Simulation summary

According to r²SCAN+rVV10, TaAs(103) deposited on CdF2(111) has a shortest distance across of 2.04 Å and an interface dipole of 0.134 eV.
At the r²SCAN+rVV10 level, NbPd3(001) deposited on MgO(100) shows a shortest distance across of 2.14 Å and an interface dipole of 2.67 eV.
At the r²SCAN+rVV10 level, Pnma IrGe(001) on P63mc MgTe(11-20) shows a shortest distance across of 2.61 Å and an interface dipole of -0.237 eV.
According to r²SCAN+rVV10, P3121 GeO2(10-10) on Pm-3m TlCl(110) has a shortest distance across of 2.19 Å and an interface dipole of 1.18 eV.
At the r²SCAN+rVV10 level, TaO2(100) deposited on WS2(0001) shows a shortest distance across of 3.02 Å and an interface dipole of 0.379 eV.
At the r²SCAN+rVV10 level, Hf5Si3(10-10) deposited on BaO(100) shows a shortest distance across of 2.01 Å.
At the r²SCAN+rVV10 level, NiSi2(111) deposited on cubic C(111), coincidence cell 2 shows a shortest distance across of 1.92 Å.
According to r²SCAN+rVV10, YGe3(010) deposited on NaMgAs(001) has a shortest distance across of 2.70 Å and an interface dipole of 2.30 eV.